DFT results

Crystal & Space group & Case & Method & Remark & Result \\
\hline
orthorhombic ScAl$_2$ & Cmmm & (100)-oriented surface & r2SCAN & - & electron work function 3.78 eV \\
chalcopyrite CuBSe$_2$ & I$\bar{4}$2d & - & r2SCAN & - & degree of elongation of the equilibrium particle shape 1.35; flatness of the Wulff polyhedron 1; area fraction of the dominant facet family in the Wulff shape 55 %; weighted surface energy of the Wulff shape 0.33 J/m^2; E$_{form}$ (5 nm NP) -0.139 eV per atom; particle sphericity from the Wulff construction 0.88 \\
HgSn2As2 & R-3m & (01-12) surface & r2SCAN+rVV10 & - & electron work function 4.55 eV \\
monoclinic Pt$_2$GeBi$_3$ & P2$_1$ & (001)-oriented surface, sites: 1 & RPA, on RPBE's structures & - & adsorption energy ΔE$_{ads}$ of O at the random-phase approximation (RPA) level 0.67 eV; ΔE$_{ads}$ of OH at the RPA level 0.57 eV; ΔE_O* − ΔE_OH* at the RPA level 0.09 eV \\
TlCuPS3 & P21/c & - & r2SCAN & - & calculated energy gap 2.32 eV \\
La3In5O12 & Ia-3d & - & r2SCAN & - & formation energy from the elements -2.52 eV per atom \\
triclinic Cs$_8$Mg$_4$(TeO$_4$)(SeO$_4$)$_7$·24H$_2$O & P1 & - & r2SCAN & - & atomic volume 12.4 A^3/atom \\
monoclinic Sr$_2$Pd$_2$Sb & C2/c & (021)-oriented surface & r2SCAN+rVV10 & - & electron work function 3.16 eV \\
Y4HgS2 & Cmcm & - & r2SCAN & - & degree of elongation of the equilibrium particle shape 1.09; flatness of the Wulff polyhedron 1.02; area fraction of the dominant facet family in the Wulff shape 51 %; weighted surface energy of the Wulff shape 0.983 J/m^2; E$_{form}$ (5 nm NP) -1.322 eV per atom; particle sphericity from the Wulff construction 0.90 \\
monoclinic Mg$_3$VO$_4$ & P2/c & - & r2SCAN+U (on a learned potential's structures, which DFT didn't relax again where its forces were small, with any size correction from that potential's own relaxations) & here with no correction for the supercell's size & migration energy E$_m$ of Cu_i along the easiest route 0.36 eV \\
YZr4N5 & Immm & (010) surface & r2SCAN & - & electron work function 1.95 eV \\
trigonal Ba$_3$Ga$_3$NbSi$_2$O$_{14}$ & P321 & - & r2SCAN & - & formation energy from the elements -2.87 eV per atom \\
rhombohedral Si$_{64}$O & R$\bar{3}$m & - & r2SCAN & - & atomic volume 20.1 A^3/atom \\
ScHf4N4 & I4/m & dilute W solute & r2SCAN & - & W solution energy E$_{sol}$ 1.67 eV; solution energy of W at the solubility limit 1.74 eV; W-induced volume change per dopant atom -5.4 Å^3 \\
tetragonal TiNbC$_2$ & I4$_1$/amd & slab: large & r2SCAN & - & E$_{ads}$(F) from r2SCAN -0.865 eV \\
rhombohedral SiAs$_2$Te$_4$ & R$\bar{3}$m & - & rev-vdW-DF2 & - & formation energy from the elements 0.04 eV per atom \\
orthorhombic Mn$_3$V$_2$O$_8$ & Cmce & (130)-oriented surface & r2SCAN+U & - & E$_{vac}$ − E$_{VBM}$ 6.57 eV \\
Ti8ON4 & R-3m & - & r2SCAN & - & atomic volume 11.5 A^3/atom \\
tetragonal AgMg$_2$AlTe$_4$ & I$\bar{4}$2m & interstitial Zn atom & r2SCAN+rVV10, against HSE06's band edges & - & defect donor level below the conduction band edge 1.45 eV; ionisation energy of the defect's deepest level with respect to the closer band edge 1.22 eV \\
orthorhombic SrGd$_2$O$_4$ & Pnma & interstitial Ag atom & r2SCAN & - & ΔV$_{rel}$(Ag_i) 28.7 Å^3; total magnetic moment of the cell with one extra Ag atom relative to the pristine cell 1 μB \\
Cd2Ga2Se5 & P21 & - & r2SCAN+rVV10 & - & net magnetization 0.00 μB/atom \\
tetragonal SrCaMnO$_4$ & I4mm & - & r2SCAN & - & compression modulus 148 GPa \\
ZnNiGe2O6 & C2/c & (010) surface, slab: large & the study of adsorption in HSE06+D4 (starting from r2SCAN's structures) & - & adsorption energy ΔE_O calculated with HSE06+D4 4.21 eV \\
rhombohedral ZnSn(BO$_3$)$_2$ & R$\bar{3}$ & - & HSE06 & or more & smallest HSE06-calculated vertical energy difference between the electron band and the next band near the CB edge 3 eV \\
rhombohedral Mg$_2$Cr$_3$SbS$_8$ & R$\bar{3}$m & - & r2SCAN & - & calculated energy gap 0.56 eV \\
hexagonal Ca$_3$AlN$_3$ & P6$_3$/m & - & r2SCAN & - & atomic volume 16.0 A^3/atom \\
monoclinic TlCu$_3$S$_2$ & C2/m & - & r2SCAN+rVV10 & - & atomic volume 17.5 A^3/atom \\
BiTa3O9 & P21/m & - & DD-RSH-CAM with spin-orbit coupling & - & calculated energy gap 4.79 eV \\
KErTe2 & R-3m & - & r2SCAN & - & volumetric mass density 5.47 g/cm^3; E$_{hull}$ (compound itself excluded from the hull) -149 meV atom⁻¹ \\
Re2N & P63/mmc & (0001) surface & LDA & - & electron work function 6.02 eV \\
orthorhombic Y$_{16}$Si$_{31}$P & Fmm2 & - & PBEsol & - & calculated energy gap 0.00 eV \\
rhombohedral HgInAsSe & R3m & - & HSE06 with spin-orbit coupling where it matters, averaged at 300 K, over all directions & - & average effective mass of holes with the HSE06 hybrid functional 0.34 mₑ \\